First-principles data

At the LAK on r2SCAN geometries level, an O atom (bonded to 4 In; 2.91 Å from the defect) at an O vacancy (charge 0; the missing O was bonded to 3 In; nearest metals In at 1.7 Å, In at 1.8 Å, In at 2.1 Å, In at 3.5 Å and In at 3.8 Å) in amorphous In-Zn oxide (In:Zn = 5:1) (remark: such values missed their lab check; a learned potential made the glass; it may ionize in a larger cell) shows an electric quadrupole coupling constant C_Q of the O-17 nucleus of 4.38 MHz.